Calculated properties

Formula, Space group, Case, Theory, Remark, Result
wurtzite gallium mononitride, -, "Fe_Ga-Nᵢ pair, in its lowest form at each charge", HSE, not checked against measurements, "lowest diagonal component of the elastic dipole tensor in its principal axes, for charge state +1 and a Fermi level at the valence band edge (positive if it swells the crystal) 9.8 eV; middle eigenvalue of the elastic dipole tensor, charge state +1, E_F at the valence band maximum (positive for lattice expansion) 13.4 eV; highest principal component of the elastic dipole tensor, P_max (charge state +1, Fermi level at the valence band maximum, positive for expansion of the host) 22.0 eV"
OH on Se's site in free-standing monolayer WSe2 (2H) under 2% biaxial compression, -, -, rev-vdW-DF2, "a lower bound, as the guest's own compounds aren't counted; not checked against measurements", "E_f(q=0) under W-rich conditions with O and H from O₂ and H₂ gas, respectively -1.40 eV; E_f(q=0) under Se-rich conditions with O and H from O₂ and H₂ gas, respectively -0.68 eV"
Mg-doped polar orthorhombic Hf₀.₂₅Zr₀.₇₅O₂ (Pca2₁) with Mg on 3.12% of cation sites and charge-compensating vacancies on 1.56% of O sites, -, "stress-free, one quasi-random Zr24Hf7MgO63 cell, uniform polarization reversal with oxygen crossing the cation planes, through Pbcm", r²SCAN, not checked against measurements, polarisation switching barrier 143.5 meV per formula unit; end-point energy difference of the switching path (final minus initial) at fixed dopant arrangement 0.2 meV per formula unit; spontaneous polarization P_s (half the switched charge along c) 67.2 μC/cm2
2H-aluminium nitride, -, "Sc_Al-V_N pair, charge 0, spin 1/2, about Cs symmetry, nucleus: Al with 3 N at 1.89 to 1.92 Å, 2.99 Å from the atom with the most spin, mean of 2 alike", PBEsol on HSE06 geometries, "the sign means little, as η is near 1", ²⁷Al quadrupolar coupling constant -5.07 MHz
reaction Ru(PhEt)(chd)* → Ru(cyclo[C(CH2CH2)CHCHCHCHCH])(chd)* + H* on Ru(10-15) precovered with 5.9 CO per nm², -, "1.69 nm² cell, PhEt: ethylbenzene, chd: 1,3-cyclohexadiene", r2SCAN+rVV10//rev-vdW-DF2, "the same calculation in rev-vdW-DF2 missed its lab check on clean surfaces' barriers; a bond is so stretched that an adsorbate may be little more than its pieces; an adsorbate's ring lies on the surface, and has nearly left its metal", "E_TS − E_IS, with the adsorbed reactant as initial state 0.83 eV"
"hydroxylated m-HfO₂(1̄11) (2.3 terminal OH, 2.3 bridging OH and 2.3 H₂O per nm²)", -, "reaction O-H* + ZrCp(NMe2)3 → O-Zr(C5H5)(NMe2)2* + HNMe2 (first ligand exchange), 1.31 nm² cell", r2SCAN+rVV10, -, net charge of the reacting H atom from Bader analysis of the transition state 0.63 e; net charge of the reacting Zr atom from Bader analysis of the transition state 2.31 e; net charge of the reacting N atom from Bader analysis of the transition state -1.25 e
"C dangling bond (backed by three Si, a C adatom over a second-layer C) with added H near the interface of nitrided SiO2 on the polar faces of 4H-SiC", -, "0.4 Å into the amorphous SiO2 from interface 1, the Si face, (0001), of 4H-SiC against nitrided SiO2", TASK, one site in one model; one charge is only metastable; a lower structure may be missing; the defect moves or rebonds away from this site; a nearby site is lower; a lower state of another sort isn't counted; the same calculation in HSE06 missed its lab check, +2/+1 trap level above the valence band edge of 4H-SiC -0.76 eV
C, Fd-3m, "interstitial Na, charge -1, no free-carrier scattering, 1e20 defects/cm³", r2SCAN + T-matrix and Boltzmann transport, this method missed its lab check on dopants that give free carriers, lattice thermal conductivity κ_L at 200 K 953 W/m·K; lattice thermal conductivity κ_L at 400 K 370 W/m·K; lattice thermal conductivity κ_L at 600 K 311 W/m·K
rhenium, P6₃/mmc, W solute atom at an Re lattice site near the I2 SF on (0001), PBEsol on r2SCAN geometries, not checked against measurements, "E_seg at the site nearest the fault plane, negative for binding -0.218 eV"
amorphous GaZnO_x (Ga/Zn = 1/2), -, "O atom (bonded to 4 Zn; 3.40 Å from the defect) at an O vacancy with one H 3.8 Å away (charge -1; as H on metal; the missing O was bonded to 2 Ga and 1 Zn; the metals nearest to the vacant site are Zn at 1.7 Å, Ga at 1.8 Å, Zn at 2.1 Å, Zn at 2.4 Å and Zn at 2.8 Å)", r²SCAN, "such values missed their lab check; a learned potential made the glass; metals trap two of the electrons, and in HSE06 such forms are almost never as stable as charge +1", ¹⁷O C_Q -2.73 MHz; EFG tensor asymmetry 0.57
"hydroxylated α-Al2O3(0001), with 5.1 terminal OH and 5.1 bridging OH per nm²", -, "recoil ejection of OH from the surface, kick along the outward normal to the group OH as a whole, which has 1 O-Al bond to the surface and whose O lies 0.61 Å below the highest atom, 1.37 nm² cell at 0 K, one trajectory after a recoil of 6.835 eV", r2SCAN molecular dynamics, -, "max. OH restoring force 4.29 eV/Å; outward z-displacement of OH at the point of maximum force 0.53 Å; off-normal angle of the OH trajectory as it gets clear of the surface 1 degrees; E_trans,∥(OH) on clearing the surface 0.00 eV; kinetic energy of the OH group about its centre of mass as it comes free 0.01 eV; slab kinetic energy as OH clears the surface 0.28 eV"
[Zr(C₆H₁₀NO₄)(OH)(H₂O)₂] species in an aqueous medium, -, "capped octahedral, singlet, ligand bound by 2 alcohol O, 1 amine N and 1 carboxyl O; ligand, in any protonation state: bicinate", ωB97M-V/SMD//B3LYP-D4 with 12 explicit outer waters, -, total intrinsic atomic orbital (IAO) charge on the outer waters -0.17 e
amorphous In-Ga oxide (In:Ga = 2:1), -, "O atom (neighbours In at 2.02 Å (which has 5 O), In at 2.05 Å (5 O), In at 2.19 Å (6 O); 2.14 Å from the defect) at an O vacancy (charge +2; the missing O was bonded to 4 In; nearest metals In at 2.3 Å, In at 2.3 Å, In at 2.5 Å, In at 2.7 Å and Ga at 3.8 Å)", HSE06 on r2SCAN geometries, such values missed their lab check; a learned potential made the glass, ¹⁷O C_Q 6.36 MHz; EFG tensor asymmetry 0.58
α-cristobalite SiO2(101) with 4.9 single silanols per nm², -, "band of the Si-O stretch of O bonded to B and Si (mixed with the B-Cl stretch of Cl bonded to B; one mode per cell) at the reacting site after the step O-SiMe3* + BCl3 → O-BCl2* + SiMe3Cl (earlier: SiMe3(NMe2) binds at O-H and loses NMe2 as HNMe2), 1.6 nm² cell", rev-vdW-DF2, the product may have lower forms, mean length of the bonds involved in the stretch 1.653 Å
a-InGaZnO₄ with OH coverage of 6.9 nm⁻², -, "Al atom (in C2H5Al; bonded to C, and to 3 O of the surface) of the adsorbed product of the step O-H* + O-AlEt2* → (O)2AlEt* + C2H6 (earlier: AlEt3 monomer binds at O-H and loses Et as C2H6), coverage 0.86 per nm²", PBEsol ΔSCF on r2SCAN+rVV10 geometries, "its lab check passed, but had no case like this; one small patch, and a learned potential made the glass; the surface is metastable, as it has a lower form; its calibration, in a metal, may not carry over; the product may have lower forms", "Al 2p3/2 core-level binding energy (CLBE, from the surface's pre-adsorption vacuum level, aligned to one measured peak) 77.87 eV"
Ag impurity in the Σ5 (001) twist GB of fcc Ir, -, one solute atom per 0.74 nm², GGA-PBEsol, only its sign in r2SCAN was checked against measurements, "free-surface minus interface segregation energy per solute atom (Rice-Wang, negative = embrittling), with the most stable site on either fracture surface -1.01 eV"
gaseous ZnMe(tBu), -, name: (tert-butyl)(methyl)zinc, binary-encounter-Bethe (BEB) theory on G0W0 levels//ωB97X-D3(BJ), this method missed its lab check, total electron ionization (EI) cross-section maximum 18.3 Å²
amorphous In-Ga-Zn oxide (In:Ga:Zn = 2:1:3), -, "O atom (bonded to 4 Zn at 1.86 to 2.14 Å), defect-free, quenched sample 3", r2SCAN with semicore states, such values missed their lab check; a learned potential made the glass, ¹⁷O C_Q 2.39 MHz
amorphous In-Ga-Zn oxide (In:Ga:Zn = 1:3:2), -, "O atom (bonded to 1 Ga and 3 Zn; to 4 Zn without the defect; 3.61 Å from the defect) at interstitial H (charge -1; as a hydroxyl; nearest metals Zn at 2.7 Å, Ga at 2.7 Å, Ga at 2.9 Å, In at 2.9 Å and Ga at 3.2 Å)", LAK on r2SCAN geometries, "such values missed their lab check; a learned potential made the glass; metals trap two of the electrons, and in HSE06 such forms are almost never as stable as charge +1", ¹⁷O C_Q 4.56 MHz
As vacancy near the heterointerface of In₀.₅Al₀.₅As grown pseudomorphically on In₀.₅Ga₀.₅As(001), -, "9.5 Å into the In0.5Ga0.5As from interface 2, at a site bonded to 2 Ga + 2 In", HSE, one site in one model; this method missed its lab check, "isotropic 69Ga hyperfine splitting constant of the atom bearing the most spin density, in the 0 charge state 1970.4 MHz"
amorphous form of Ga₂O₃, -, "O atom (bonded to 2 Ga; 2.77 Å from the defect) at an O vacancy holding one H (charge +1; as H on metal; the missing O was bonded to 3 Ga; nearest metals Ga at 1.9 Å, Ga at 2.0 Å, Ga at 2.4 Å, Ga at 2.8 Å and Ga at 3.6 Å)", LAK on r2SCAN geometries, "such values missed their lab check; a learned potential made the glass; the sign means little, as η is near 1", ¹⁷O C_Q -4.35 MHz
MgZn7Se8, F-43m, "Pd on Mg's site, an ordered alloy", HSE, -, "ZPL for capture of a valence-band hole (initial charge state -1) 1.39 eV; relaxation energy E_rel (hole capture, initial charge -1) 0.23 eV; mean phonon energy of the q → q + 1 hole-capture transition with q = -1 23 meV; lower bound to the Huang-Rhys S factor for hole capture at a centre in charge state -1 10.0; classical energy barrier for hole capture by multiphonon emission at charge -1 1.47 eV; emission peak energy for radiative hole capture in charge state -1 1.16 eV"
Ru replacing Mo at the (211) twin in C11b-structured MoSi₂, -, one solute atom per 0.85 nm², r²SCAN, not checked against measurements, "E_seg,min (from a substitutional site in bulk MoSi₂, negative if bound) -0.55 eV"
"substrate-free ZrO₂ film 5 cation layers thick, cut parallel to the (101) plane of the tetragonal P42/nmc crystal", -, "indexed on a 3.6 × 3.6 × 5.2 Å cell, with 3 NH3 taken up on each face per 45 Å² cell", r2SCAN+rVV10, not checked against measurements, surface stress along the 7.19 Å cell edge (tensile positive) 0.13 N/m; magnitude of the surface shear stress along the 7.19 Å cell edge 1.25 N/m
amorphous In-Ga-Zn-O (In:Ga:Zn = 2:1:1), -, "O atom (bonded to 1 In and 2 Ga; 2.60 Å from the defect) at interstitial H (charge -1; as H on metal; nearest metals Ga at 1.6 Å, In at 2.6 Å, Ga at 2.7 Å, Zn at 2.7 Å and Ga at 2.8 Å)", LAK on r2SCAN geometries, "such values missed their lab check; a learned potential made the glass; usually not the lowest form at this charge; the sign means little, as η is near 1", ¹⁷O C_Q -3.38 MHz
diamond-cubic Ge, Fd-3m, "Sn on Ge's site next to a vacancy of Ge, in its lowest form at each charge", HSE, -, ε(2-/-) − E_v 0.30 eV; pressure coefficient of the energy separation from the VBM up to the (-1/-2) level 6 meV/GPa; rate of change with pressure of E_C − E_T for the (-1/-2) level 45 meV/GPa
β-Si₃N₄(0001) with 6.0 NH₂/nm² and 6.0 NH/nm², -, "band of the skeletal bend at C bonded to three C and Ru (the higher in wavenumber of 2 such; one mode per cell) at the reacting site after the step N-H* + Ru(EtCp)(dmpd) → N-Ru(EtCp)* + Hdmpd (dmpd = 2,4-dimethylpentadienyl), 1.5 nm² cell", GGA-PBEsol, such values missed their lab check in r2SCAN+rVV10; the product may have lower forms, wave number (harmonic) 622 cm-1
zinc-blende GaP, F-43m, "S on P's site next to a vacancy of Ga, charge -2, atom: Ga with 1 S at 2.35 Å and 3 P at 2.36 Å, 2.3 Å from the defect", r2SCAN ΔSCF, "such values missed their lab check, which had only other elements; one k-point can split like atoms by about 0.3 eV", ΔBE(Ga 2p) vs. defect-free bulk -0.22 eV; initial-state term of ΔE_B(Ga 2p) (defective minus perfect crystal) -0.29 eV; final-state contribution to the Ga 2p core-level shift relative to the perfect crystal 0.07 eV
gaseous RuH2(PF3)4, -, name: dihydridotetrakis(trifluorophosphine)ruthenium, G0W0@ωB97X-D3(BJ)//ωB97X-D3(BJ), not checked against measurements, "binding energy of occupied level 7, counted from the highest, with levels of like energy grouped 16.2 eV; binding energy of occupied level 8, counted from the highest, with levels of like energy grouped 16.7 eV; binding energy of occupied level 9, counted from the highest, with levels of like energy grouped 17.8 eV; binding energy of occupied level 10, counted from the highest, with levels of like energy grouped 18.9 eV; binding energy of occupied level 11, counted from the highest, with levels of like energy grouped 19.7 eV; binding energy of occupied level 12, counted from the highest, with levels of like energy grouped 19.8 eV"
reaction Ti(C6H6)2(g) + 4 SiH3Cl(g) → TiSi2(s) + C6H6(g) + 2 SiCl2(g) + 3 C2H2(g) + 6 H2(g), -, -, ωB97M-V with measured sublimation enthalpies and rev-vdW-DF2's formation energy of the solid, this method missed its lab check, reaction enthalpy at 298 K 6.46 eV
hafnium zirconate, Pc, "Al_Zr-W_Hf pair, polar orthorhombic phase, Hf and Zr in alternate (001) planes, charge -2, spin 3/2, about C1 symmetry, nucleus: W with 6 O at 2.08 to 2.24 Å, part of the defect and with the most spin", DD-PBE0 on HSE06 geometries, "transition-metal guests' couplings missed their lab check; the orbital term is left out, and may be large; the isotropic part lacks core polarization", dipolar hyperfine constant T(¹⁸³W) (A∥ = A_iso + 2T) -2.54 MHz
amorphous In-Ga-Zn oxide (In:Ga:Zn = 1:4:1), -, "O atom (of a hydroxyl; neighbours Ga at 1.91 Å (which has 4 O), Ga at 1.93 Å (5 O); H at 0.983 Å; 0.98 Å from the defect) at interstitial H (charge +1; as a hydroxyl; nearest metals Ga at 2.4 Å, Ga at 2.4 Å, Ga at 2.8 Å, Zn at 2.9 Å and Ga at 3.0 Å)", LAK ΔSCF on r2SCAN geometries, "a learned potential made the glass; without the cell's charged background, about 0.2 eV higher per unit of positive charge", "O 1s chemical shift in binding energy, referenced to the average of all O sites in the defect-free film 1.95 eV"